Simulation summary

When a neutral Ga_As center in GaAl2P2As (P3m1) (24-atom cell, from the pure elements) is calculated with GGA-PBEsol (remark: doubtful), the formation energy E_f is 1.92 eV.
We ran GGA-PBEsol on a Zn_Al center in ordered Ga0.75Al0.25As (Pmm2) (1 in 4) (remark: doubtful) and found that its substitution energy E_sub is 0.89 eV.
When the (11-20) facet of WN2 (P63/mmc) (8.7 Å film) is calculated with GGA-PBE, the vacuum work function is 3.81 eV.
We ran PET-OMat-S (machine-learned potential) on a Ge_Sb center (next to 4 Al) in GaAl3PSb2As (Pm) (1 in 8) and found that its substitution energy E_sub is 0.57 eV.
When PbCdTe2 (R-3m) is calculated with HSE, the calculated bandgap is 0.28 eV.
When ordered Ta0.5Nb0.5N (P-6m2) is calculated with GGA-PBEsol, the lattice parameter a is 2.930 angstrom, the c-axis lattice parameter is 5.732 angstrom, the volumetric mass density is 11.76 g/cm3, the average distance from each atom to its closest neighbor is 2.215 angstrom and the minimum nearest-neighbour distance is 2.213 angstrom.
We ran DFT-LDA on Hf3SSe5 (Cm) (remark: doubtful: it includes the strain energy of another functional's geometry) and found that its ΔHf is -1.38 eV/atom.
We ran PBE+D3 on a neutral V_C center (site 6 of 8) in ordered Sn0.125Si0.875C (Pm) (32-atom cell, from the pure elements) (remark: doubtful: it includes the strain energy of another functional's geometry) and found that its formation energy E_f is 4.05 eV.
When the (110) facet of PdFe3 (Fm-3m) (8.3 Å film) is calculated with GGA-PBEsol, the average distance from each atom to its closest neighbor is 2.469 angstrom, the slab thickness between the outermost nuclei is 6.298 angstrom and the minimum nearest-neighbour distance is 2.410 angstrom.
When the (10-10) surface of Be2Cr (P63/mmc) (7.3 Å film) is calculated with GGA-PBE (remark: doubtful), the vacuum work function is 4.64 eV.
When the (11-20) facet of Nb2CN (P3m1) (9.9 Å film) is calculated with vdW-DF-C09, the vacuum work function is 3.78 eV.
We ran DFT-LDA on the (11-20) facet of B2CS (R3m) (8.7 Å film) and found that its calculated lowest direct bandgap is 0.993 eV.